{"compound": "skutterudite LaRu₄Sb₁₂", "method": "DFT-PBEsol", "mean formation energy of a set of vacancies [eV]": 2.40}